{"compound": "Si4GeC", "space_group": "Pm, #6", "method": "GFN1-xTB (tight binding)", "remark": "doubtful: the cell and its end members may not have kept one structure", "energy of mixing from Si2C and Si2Ge in the Pm structure [meV/atom]": 52.71}